We ran r2SCAN on N at the coincidence interface of Ir(111) with Si-terminated 3C-SiC(111) (most stable interstitial site, one solute atom per 0.77 nm², matched at 4:3 surface cells, rotated by 30°, SiC strained by 1.9% and 1.9%) (remark: not checked against measurements; an idealized interface, with no sites tried inside the SiC) and found that its segregation energy relative to an interstitial site in bulk Ir (negative = favorable segregation) is -1.79 eV.
When N at the Σ11 (113)[1-10] symmetric tilt grain boundary in fcc Ir (one solute atom per 0.86 nm²) is calculated with PBEsol (remark: the same calculation in r2SCAN missed its lab check), the solute trapping energy at the most stable trap site relative to an interstitial site in bulk Ir, negative if trapped is -0.61 eV.